DFT results

We ran r2SCAN on Sr2CrRuO5 (I4mm) and found that its formation energy from the elements is -2.2 eV per atom. We ran r2SCAN on Ti$_2$Ta$_5$Ga$_3$C$_4$ (P6$_3$/mmc, hexagonal) and found that its formation energy from the elements is -0.7 eV per atom. We ran r²SCAN+rVV10 on Fe$_2$CoIr (Imm2, orthorhombic) (spin polarisation off) and found that its formation energy from the elements is 0.8 eV per atom. When CaPtIn$_4$ (Cmcm, orthorhombic) is calculated with PBE, the formation energy from the elements is -0.5 eV per atom. In experiments on PoO2 (cubic, Fm-3m), the formation enthalpy is -252 kJ/mol (298.15 K). When polonium dioxide (Pbcn, orthorhombic) (spin polarisation off) is calculated with r²SCANh, the formation energy from the elements is -1.0 eV per atom. We ran PBE on K$_3$AuGe$_4$ (Pmmn, orthorhombic) and found that its formation energy from the elements is -0.3 eV per atom. When AlB2-type yttrium diboride is calculated with r2SCAN, the formation energy from the elements is -0.6 eV per atom. When NbS2I2 (P-1) is calculated with HSEsol, the formation energy from the elements is -0.8 eV per atom. We ran r²SCAN+U on RaFeO$_3$ (C2/c, monoclinic) and found that its formation energy from the elements is -2.1 eV per atom. We ran PBEsol on PdRhO$_4$ (Cmmm, orthorhombic) and found that its formation energy from the elements is -0.6 eV per atom. We ran r2SCAN on Cs4BTe2I3 (C2/m) and found that its formation energy from the elements is -1.2 eV per atom. We ran r2SCAN on TaBeAs (Pnma, orthorhombic) and found that its formation energy from the elements is -0.1 eV per atom. We ran r2SCAN on NpOsSi (Pnma) and found that its formation energy from the elements is -0.6 eV per atom. When CuPd2F6 (P21/c) is calculated with r2SCAN, the formation energy from the elements is -1.5 eV per atom. We ran r2SCAN on Tl$_2$WCl$_6$ (I4/mmm, tetragonal) and found that its formation energy from the elements is -1.2 eV per atom. When Cs$_2$LiGaF$_6$ (P-3m1, trigonal) is calculated with PBE0, the formation energy from the elements is -3.0 eV per atom. When Mg$_3$OsH$_6$ (Cc, monoclinic) is calculated with r2SCAN, the formation energy from the elements is -0.3 eV per atom. When K2Ba3Se3S3 (Pmm2) is calculated with r²SCAN+rVV10, the formation energy from the elements is -1.7 eV per atom. We ran r2SCAN on Zn$_2$Ni$_3$ScO$_8$ (R-3m, rhombohedral) and found that its formation energy from the elements is -1.7 eV per atom. We ran r2SCAN on Y3UN4 (Pm-3m) and found that its formation energy from the elements is -1.8 eV per atom. When CaRh2As2 (P3221) is calculated with r2SCAN, the formation energy from the elements is -0.8 eV per atom. When MgAlBO$_4$ (I-4, tetragonal) is calculated with r2SCAN, the formation energy from the elements is -2.9 eV per atom. As measured, SiO2 (cristobalite) has a formation enthalpy of -909.5 kJ/mol (298 K). When moganite (silicon dioxide) is calculated with r2SCAN, the formation energy from the elements is -3.0 eV per atom. We ran r2SCAN on LiInRh$_4$O$_8$ (F-43m, cubic) and found that its formation energy from the elements is -1.2 eV per atom. We ran r2SCAN on CsUTaO$_6$ (Imma, orthorhombic) and found that its formation energy from the elements is -3.1 eV per atom. We ran PBE on Cs2Li2TiTe4 (P42/mcm) and found that its formation energy from the elements is -1.0 eV per atom. When TlCaF$_5$ (P4/mmm, tetragonal) is calculated with r2SCAN, the formation energy from the elements is -2.9 eV per atom. When InHfTaO$_6$ (P-1, triclinic) is calculated with PBE, the formation energy from the elements is -2.7 eV per atom. We ran HSEsol on La$_3$SbSe$_3$ (Pnma, orthorhombic) and found that its formation energy from the elements is -2.0 eV per atom. We ran r2SCAN on SrNi$_4$Si$_4$ (I4/m, tetragonal) and found that its formation energy from the elements is -0.5 eV per atom. When Cs$_2$AgMoCl$_6$ (Fm-3m, cubic) is calculated with r²SCAN+U+rVV10, the formation energy from the elements is -1.7 eV per atom. When pyrochlore nickel trifluoride is calculated with r²SCAN+U, the formation energy from the elements is -1.8 eV per atom.